When Ruddlesden-Popper-type Sr₄Ti₃O₁₀ with barium substituting for 2 of the strontium atoms in 2 formula units (lowest arrangement found, stress-free, space group Cm, the ideal Ruddlesden-Popper cell's axes a ≤ b, single domain at 0 K and fixed strain) is calculated with r2SCAN+rVV10 with PBEsol's Born charges and ε∞ (remark: this method missed its lab check; a very soft mode makes the permittivity uncertain along one axis; functionals disagree over twofold along one direction; functionals disagree on whether it's polar; the cell is polar, so this may be a frozen ferroelectric's response), the lowest principal static permittivity is 42.4, the middle principal static permittivity is 710 and the highest principal static permittivity is 900.
When anatase TiO2 with 1 Y for Ti and 1 Sb for Ti in 16 formula units (lowest arrangement found, stress-free, space group C2, the ideal anatase cell's axes a ≤ b, single domain at 0 K and fixed strain) is calculated with PBEsol (remark: the same calculation in r2SCAN+rVV10 missed its lab check; the cell is polar, so this may be a frozen ferroelectric's response), the lowest principal static permittivity is 25.0, the middle principal static permittivity is 57.6 and the highest principal static permittivity is 60.6.
When S-doped rutile TiO₂ (1 S replacing O in 16 formula units) (stress-free, space group Fmm2, the ideal rutile cell's axes a ≤ b, single domain at 0 K and fixed strain) is calculated with PBEsol (remark: the same calculation in r2SCAN+rVV10 missed its lab check; the rutile cell can't hold a distortion that may lower it; a very soft mode makes the permittivity uncertain along one axis; the cell is polar, so this may be a frozen ferroelectric's response; undoped rutile TiO2 comes out much too soft), the lowest principal static permittivity is 40.0, the middle principal static permittivity is 520 and the highest principal static permittivity is 690.
When (In, Mo) co-doped anatase TiO₂ (2 In_Ti + 1 Mo_Ti in 16 f.u.) (lowest in energy of the arrangements tried, relaxed to σij = 0, C2 space group, ideal anatase frame with a ≤ b, one domain, fixed-strain response at 0 K) is calculated with r2SCAN+rVV10 with PBEsol's Born charges and ε∞ (remark: this method missed its lab check; functionals disagree over twofold along one direction; functionals disagree on whether it's polar; the cell is polar, so this may be a frozen ferroelectric's response), the lowest principal static permittivity is 23.6, the middle principal static permittivity is 60.2 and the highest principal static permittivity is 65.5.
We ran r2SCAN+rVV10 with PBEsol's Born charges and ε∞ on P-doped rutile TiO₂ (4 P on Ti sites and 1 Ti vacancy per 16 formula units) (lowest-energy configuration found, relaxed to zero stress, space group P1, ideal rutile axes with a ≤ b, single domain at 0 K and constant strain) (remark: this method missed its lab check; the rutile cell can't hold a distortion that may lower it; the cell is polar, so this may be a frozen ferroelectric's response; undoped rutile TiO2 comes out much too soft) and found that its lowest principal static permittivity is 21.1, its middle principal static permittivity is 35.2 and its highest principal static permittivity is 48.6.
We ran PBEsol on Ba-site-substituted BaZrO₃ in the perovskite structure (1 Cd per 8 f.u.) (stress-relaxed, space-group Pm, pseudocubic axes a ≤ b ≤ c, single-domain at 0 K, constant-strain conditions) (remark: the same calculation in r2SCAN+rVV10 missed its lab check; the cell is polar, so this may be a frozen ferroelectric's response) and found that its lowest principal static permittivity is 38.3, its middle principal static permittivity is 42.8 and its highest principal static permittivity is 43.9.
We ran r2SCAN+rVV10 with PBEsol's Born charges and ε∞ on a (111) superlattice of perovskite SrZrO3 and BaZrO3 (2 and 2 cation planes in turn, stress-free, space group P-1, pseudocubic axes a ≤ b ≤ c, single domain at 0 K and fixed strain) (remark: not checked against measurements) and found that its lowest principal static permittivity is 33.5, its middle principal static permittivity is 37.2 and its highest principal static permittivity is 60.2.
We ran r2SCAN+rVV10 with PBEsol's Born charges and ε∞ on perovskite GdScO3 ((110) film at +2% biaxial strain, space group Pnma, pseudocubic axes a ≤ b, single domain at 0 K and fixed strain) (remark: not checked against measurements) and found that its lowest principal static permittivity is 21.0, its middle principal static permittivity is 23.9 and its highest principal static permittivity is 28.7.